[DFT (r2SCAN)] GdIrBeH2 (P63/mmc) (remark: the magnetic order is undecided): largest site-resolved magnetic moment = 6.93 μB, net magnetization = 1.41 T, absolute DOS spin polarization at EF = 3 %, energy gain of the FM state over the most stable alternative spin configuration = 0.0 meV per magnetic atom
[DFT (r2SCAN)] FeSe (P4/nmm): me* = 2.68 mₑ